Simulation summary

Within DFT (r2SCAN), Cu3Ag (R-3m) is found to have a CIE L* of 87, an a* (CIELAB colour) of 1, a CIELAB b* (+ yellow, − blue) of 11 and a C* of 11. Zr2RuPt3Si4 (P-4m2) was studied in DFT (r2SCAN), where its distance between the nearest platinum and silicon atoms equals 2.36 angstrom, its distance between the nearest ruthenium and silicon atoms equals 2.41 angstrom and its distance between the nearest zirconium and silicon atoms equals 2.91 angstrom. FrTlCl2 (R-3m) was studied in r2SCAN+rVV10, where its DOS effective mass md* of the conduction band equals 0.45 m0, its effective density of states in the conduction band at 300 K equals 7.5e+18 per cm³, its E_CB2 − E_CB1 equals 1.87 eV, its mh* equals 1.9 m0, its hole density-of-states effective mass equals 6.8 m0 and its effective density of states for holes at T = 300 K equals 4.5e+20 per cm³. Within r2SCAN+rVV10, Ca2EuP2 (P-3m1) is found to have an E_f of -1.34 eV/atom. Within r2SCAN+rVV10, BaAgAuGeS4 (C2) is found to have an electron effective mass at 5° from [10−1] of 0.38 m0, an electron effective mass along b of 0.43 m0 and an electron effective mass at 21° from [101] of 0.51 m0. Within r2SCAN+rVV10, Pb2InBr5 (P21/c) is found to have a mean Bader charge on lead atoms of 1.22 e, a mean Bader charge on indium atoms of 0.76 e and a mean Bader charge on bromine atoms of -0.64 e. ZrNi2ZnAl4 (I4/mmm) was studied in DFT (r2SCAN), where its electric field gradient Vzz at Zr equals 0.44 ×10²¹ V/m², its quadrupole asymmetry parameter for zirconium equals 0.00, its magnitude of CQ(Zr) equals 1.86 MHz, its maximum zirconium nuclear quadrupole resonance (NQR) frequency equals 0.557 MHz, its electric field gradient Vzz at Ni equals -2.23 ×10²¹ V/m² and its quadrupole asymmetry parameter for nickel equals 0.00. Within DFT (r2SCAN), NiPdPtCu (P4mm) is found to have a bare Drude plasma energy of 6.11 eV, a minimum unscreened plasma energy over polarizations of 5.78 eV, a localised surface plasmon Q factor (−ε1/ε2) for 633 nm light of 0.71, an opaque-surface solar absorptance α_sol of 29 %, a T_lum (film thickness 10 nm) of 22 % and a width of the hyperbolic frequency range of 0.00 eV. RhPt2Cu (R-3m) was studied in DFT (r2SCAN), where its E_f equals -0.07 eV/atom. Within DFT (r2SCAN), BaBiMgF7 (P21/c) is found to have a DOS effective mass md* of the conduction band of 4.5 m0, an effective density of states in the conduction band at 300 K of 2.4e+20 per cm³, an E_CB2 − E_CB1 of 0.00 eV, a mh* of 5.7 m0, a hole density-of-states effective mass of 4.8 m0 and an effective density of states for holes at T = 300 K of 2.7e+20 per cm³. Within DFT (r2SCAN), Rh4Zn2GaGe (P4/mmm) is found to have a partial DOS of Rh 4d states at EF per eV and Rh atom of 0.24, a partial DOS of Zn 3d states at EF per eV and Zn atom of 0.008, a partial DOS of Ga 4s states at EF per eV and Ga atom of 0.022, a partial DOS of Ga 4p states at EF per eV and Ga atom of 0.089, a partial DOS of Ge 4s states at EF per eV and Ge atom of 0.017 and a partial DOS of Ge 4p states at EF per eV and Ge atom of 0.12. AgUF6 (R-3) was studied in r2SCAN+U, where its atomic volume equals 17.7 Å3/atom.